Task: estimate the PBEsol result for wurtzite AlN with Gd on 25% of the cation sites (stress-free, one quasi-random Al36Gd12N48 cell).
Answer: longitudinal acoustic velocity along c (open circuit) 7.43 km/s

Q: What does LDA give for wurtzite-structure AlN containing 16.7 at.% boron and 16.7 at.% lutetium relative to total cations (σ = 0, single SQS configuration, Al32B8Lu8N48)?
A: The longitudinal acoustic velocity along c (open circuit) is 8.08 km/s.

Task: estimate the PBEsol result for Sb-doped wurtzite AlN with Sb on 33.3% of cation sites (σ = 0, single SQS configuration, Al32Sb16N48) (remark: the gap is narrow, which makes responses unsure).
Answer: longitudinal acoustic velocity along c (open circuit) 7.20 km/s

Q: What does HSE06 give for wurtzite-structure AlN containing 12.5 at.% zinc and 12.5 at.% germanium relative to total cations (σ = 0, single SQS configuration, Al36Zn6Ge6N48)?
A: The longitudinal acoustic velocity along c (open circuit) is 9.87 km/s.

Q: What does r²SCAN give for wurtzite-structure AlN containing 16.7 at.% magnesium and 16.7 at.% hafnium relative to total cations ((0001) epitaxial film, +1% biaxial strain, alloy modeled by one Al32Mg8Hf8N48 SQS) (remark: not checked against measurements)?
A: The longitudinal acoustic velocity along c (open circuit) is 7.55 km/s.

Task: estimate the PBEsol result for wurtzite GaN with Ca on 8.33% of the cation sites and Si on 8.33% of the cation sites (stress-free, one quasi-random Ga40Ca4Si4N48 cell) (remark: not checked against measurements).
Answer: longitudinal acoustic velocity along c (open circuit) 7.70 km/s

Task: estimate the r2SCAN+rVV10 result for Gd-doped wurtzite GaN with Gd on 33.3% of cation sites (σ = 0, single SQS configuration, Ga32Gd16N48) (remark: not checked against measurements).
Answer: longitudinal acoustic velocity along c (open circuit) 5.90 km/s

Task: estimate the HSE06 result for In-doped wurtzite Al0.75Sc0.25N with In on 2.08% of cation sites (σ = 0, single SQS configuration, Al35Sc12InN48).
Answer: longitudinal acoustic velocity along c (open circuit) 9.24 km/s

Task: estimate the LDA result for Mg-doped wurtzite ZnO with Mg on 33.3% of cation sites ((0001) epitaxial film, 0% biaxial strain, alloy modeled by one Zn32Mg16O48 SQS) (remark: not checked against measurements).
Answer: longitudinal acoustic velocity along c (open circuit) 6.89 km/s

Q: What does LDA give for Y-doped wurtzite AlN with Y on 16.7% of cation sites ((0001) epitaxial film, +1% biaxial strain, alloy modeled by one Al40Y8N48 SQS) (remark: not checked against measurements)?
A: The longitudinal acoustic velocity along c (open circuit) is 8.99 km/s.

Task: estimate the r2SCAN+rVV10 result for wurtzite Ga0.75Sc0.25N with Lu on 4.17% of the cation sites (stress-free, one quasi-random Ga34Sc12Lu2N48 cell) (remark: not checked against measurements).
Answer: longitudinal acoustic velocity along c (open circuit) 7.00 km/s

Q: What does HSE06 give for Sc-doped wurtzite Zn0.67Mg0.33O with Sc on 4.17% of cation sites and charge-compensating vacancies on 2.08% of cation sites (σ = 0, single SQS configuration, Zn29Mg16Sc2O48) (remark: not checked against measurements)?
A: The longitudinal acoustic velocity along c (open circuit) is 6.34 km/s.

Task: estimate the PBEsol result for Hf-doped wurtzite ZnO with Hf on 2.08% of cation sites and charge-compensating vacancies on 2.08% of cation sites (σ = 0, single SQS configuration, Zn46HfO48) (remark: not checked against measurements; the gap is narrow, which makes responses unsure).
Answer: longitudinal acoustic velocity along c (open circuit) 5.97 km/s

Q: What does LDA give for wurtzite-structure GaN containing 12.5 at.% calcium and 12.5 at.% silicon relative to total cations (σ = 0, single SQS configuration, Ga36Ca6Si6N48) (remark: not checked against measurements)?
A: The longitudinal acoustic velocity along c (open circuit) is 7.80 km/s.

Q: What does r²SCAN give for wurtzite-structure AlN containing 8.33 at.% magnesium and 8.33 at.% silicon relative to total cations ((0001) epitaxial film, +3% biaxial strain, alloy modeled by one Al40Mg4Si4N48 SQS) (remark: not checked against measurements)?
A: The longitudinal acoustic velocity along c (open circuit) is 10.22 km/s.

Task: estimate the PBEsol result for wurtzite GaN with Sr on 12.5% of the cation sites and Ge on 12.5% of the cation sites (stress-free, one quasi-random Ga36Sr6Ge6N48 cell) (remark: not checked against measurements; the gap is narrow, which makes responses unsure).
Answer: longitudinal acoustic velocity along c (open circuit) 7.00 km/s

Task: estimate the LDA result for wurtzite-structure ZnO containing 25 at.% lithium and 25 at.% gallium relative to total cations (σ = 0, single SQS configuration, Zn24Li12Ga12O48) (remark: not checked against measurements).
Answer: longitudinal acoustic velocity along c (open circuit) 6.27 km/s

Task: estimate the PBEsol result for Ga-doped wurtzite Al0.75Sc0.25N with Ga on 16.7% of cation sites (σ = 0, single SQS configuration, Al28Sc12Ga8N48).
Answer: longitudinal acoustic velocity along c (open circuit) 8.52 km/s

Q: What does HSE06 give for wurtzite-structure GaN containing 25 at.% zinc and 25 at.% zirconium relative to total cations (σ = 0, single SQS configuration, Ga24Zn12Zr12N48) (remark: not checked against measurements)?
A: The longitudinal acoustic velocity along c (open circuit) is 6.41 km/s.

Q: What does PBEsol give for La-doped wurtzite Al0.75Sc0.25N with La on 8.33% of cation sites ((0001) epitaxial film, 0% biaxial strain, alloy modeled by one Al32Sc12La4N48 SQS) (remark: not checked against measurements)?
A: The longitudinal acoustic velocity along c (open circuit) is 8.16 km/s.

Task: estimate the PBEsol result for wurtzite GaN with Y on 50% of the cation sites (stress-free, one quasi-random Ga24Y24N48 cell) (remark: not checked against measurements).
Answer: longitudinal acoustic velocity along c (open circuit) 5.99 km/s

Q: What does r2SCAN+rVV10 give for B-doped wurtzite AlN with B on 8.33% of cation sites, filling adjacent (0001) planes one after another (Al44B4N48 supercell, cell shape and volume relaxed to zero stress)?
A: The longitudinal acoustic velocity along c (open circuit) is 11.36 km/s.

Task: estimate the HSE06 result for Ga-doped wurtzite AlN with Ga on 66.7% of cation sites (σ = 0, single SQS configuration, Ga32Al16N48).
Answer: longitudinal acoustic velocity along c (open circuit) 8.89 km/s

Task: estimate the PBEsol result for wurtzite GaN with Gd on 8.33% of the cation sites ((0001) film at +1% biaxial strain, one quasi-random Ga44Gd4N48 cell) (remark: not checked against measurements).
Answer: longitudinal acoustic velocity along c (open circuit) 7.07 km/s

Q: What does PBEsol give for wurtzite AlN with Zn on 18.8% of the cation sites and compensating vacancies on 6.25% of the N sites (stress-free, one quasi-random Al39Zn9N45 cell)?
A: The longitudinal acoustic velocity along c (open circuit) is 9.20 km/s.

Task: estimate the HSE06 result for wurtzite-structure AlN containing 4.17 at.% magnesium and 2.08 at.% vanadium relative to total cations (σ = 0, single SQS configuration, Al45Mg2VN48).
Answer: longitudinal acoustic velocity along c (open circuit) 10.82 km/s

Q: What does HSE06 give for wurtzite Al0.67Sc0.33N with substitutional Mg (8.33% of cations) and substitutional O (8.33% of anions) (σ = 0, single SQS configuration, Al28Sc16Mg4N44O4)?
A: The longitudinal acoustic velocity along c (open circuit) is 8.55 km/s.

Task: estimate the r²SCAN result for Lu-doped wurtzite AlN with Lu on 16.7% of cation sites ((0001) epitaxial film, +2% biaxial strain, alloy modeled by one Al40Lu8N48 SQS) (remark: not checked against measurements).
Answer: longitudinal acoustic velocity along c (open circuit) 7.97 km/s

Q: What does LDA give for wurtzite BeO with Mg on 4.17% of the cation sites (stress-free, one quasi-random Be46Mg2O48 cell) (remark: not checked against measurements)?
A: The longitudinal acoustic velocity along c (open circuit) is 12.28 km/s.

Q: What does PBEsol give for B-doped wurtzite Al0.75Sc0.25N with B on 8.33% of cation sites (σ = 0, single SQS configuration, Al32Sc12B4N48)?
A: The longitudinal acoustic velocity along c (open circuit) is 9.01 km/s.

Task: estimate the PBEsol result for wurtzite GaN with Sc on 25% of the cation sites ((0001) film at -1% biaxial strain, one quasi-random Ga36Sc12N48 cell) (remark: not checked against measurements).
Answer: longitudinal acoustic velocity along c (open circuit) 7.32 km/s

Task: estimate the r2SCAN+rVV10 result for wurtzite-structure AlN containing 8.33 at.% calcium and 8.33 at.% hafnium relative to total cations (σ = 0, single SQS configuration, Al40Ca4Hf4N48).
Answer: longitudinal acoustic velocity along c (open circuit) 8.90 km/s